Calculated properties

Compound  Space group  Case  Functional  Remark  Result
Ba2NiSbO6  I4/mmm  Rb incorporated on the Ba sublattice, 1 in every 6 substituted  DFT (r2SCAN)  doubtful: the average over energy may be far from the value at the Fermi level itself, and can even change the other way  density of states within about 0.4 eV of the Fermi energy 0.254 states/eV per atom
hafnium carbide Hf6C  P-31m  Ge incorporated on the C sublattice, 1 in every 4 substituted  r2SCAN-L  -  density of states within about 0.4 eV of the Fermi energy 0.804 states/eV per atom
Al8AsP3Sb4  C2  -  DFT (r2SCAN)  -  directionally averaged hole effective mass (harmonic mean) 0.311 m_0; ΔH_mix relative to Al2AsSb (I-42d) and Al2PSb (I-42d) 1.337 meV atom⁻¹
AlGeTe3  Cmc21  two-dimensional (2D) nanosheet, 2 layers thick  hybrid DFT (HSE06)  -  calculated E_g 0.0 eV